Task: estimate the LAK ΔSCF on r²SCAN geometries result for an In atom (with a share of the trapped electrons; neighbours O at 2.08, 2.09, 2.14 and 2.14 Å; H at 1.98 Å; nearest metal Zn at 3.11 Å; 1.98 Å from the defect) at an O vacancy holding one H (charge -1; as H on metal; the missing O was bonded to 3 In and 1 Zn; nearest metals In at 1.7 Å, In at 2.1 Å, In at 2.5 Å, In at 2.7 Å and Zn at 3.7 Å) in amorphous In-Ga-Zn oxide (In:Ga:Zn = 3:1:2) (remark: not checked against measurements; a learned potential made the glass; it may ionize in a larger cell; metals trap two of the electrons, and in HSE06 such forms are almost never as stable as charge +1; without the cell's charged background, about 0.2 eV higher per unit of positive charge).
Answer: In 3d core-level binding energy shift relative to the In average in the defect-free film -0.46 eV

Q: What does harmonic transition-state theory on r²SCAN+rVV10//rev-vdW-DF2 give for the reaction Al(CH2CHCH2)(N(CH3)2)2* → Al(N(CH3)2)2* + CH2CHCH2* on Al/Co-terminated CoAl(110) (remark: the same calculation in rev-vdW-DF2 missed its lab check on barriers; the slab's lower magnetic state isn't used)?
A: The log10 of the reverse rate constant in s⁻¹ at 300 °C, per site at unit coverages is 8.7 and the log10 of the reactive sticking probability at 300 °C is 0.0.